Calculated properties

Formula & Space group & System & Method & Remark & Result \\
\hline
Y2TeS & P63/mmc & (11-20) surface, 10.0 Å film & r2SCAN+SOC & - & DOS within ~0.2 eV of E$_F$ 0.600 states/eV per atom \\
ZrSnS2Se2 & Cm & neutral S interstitial, 24-atom cell & LAK & - & computed max. energy gap near E$_F$ 0.323 eV; computed ε(lowest unoccupied) − ε(highest occupied) 0.323 eV \\
VSnPt$_2$Se$_8$ & C2/m & free-standing 2D crystal, thickness 1 layer & r2SCAN+rVV10 & - & DOS within ~0.2 eV of E$_F$ 0.314 states/eV per atom; maximum local spin moment 1.325 μ_B \\
Sn$_5$Si$_4$Ge & Cm & - & DFT (PBEsol) & - & DOS within ~0.4 eV of E$_F$ 0.107 states/eV per atom; alloy formation enthalpy from the Cm parent compounds SnGe and SnSi 7.367 meV per atom \\
HfS3 & P21/m & Ga substituting for S (site 2 of 3), 1 in 24 & optB88-vdW & doubtful: it includes the strain energy of another functional's geometry & energy of substitution 1.00 eV \\
orthorhombic magnesium silicon nitride & - & Mn-on-Si substitution (Mn$_{\mathrm{Si}}$), substitution level 1/8 & HSE06 hybrid DFT & - & energy of substitution 4.47 eV \\
InGaPAs & Pmm2 & - & HSE06 hybrid DFT & - & enthalpy of formation -0.39 eV per atom \\
LaRhCuZn & R3m & (11$\bar{2}$0) surface plane, d$_{slab}$ = 8.5 Å & r2SCAN meta-GGA & - & mean nearest-neighbour distance 2.528 angstrom; slab thickness between the outermost nuclei 6.652 angstrom; smallest interatomic separation 2.445 angstrom \\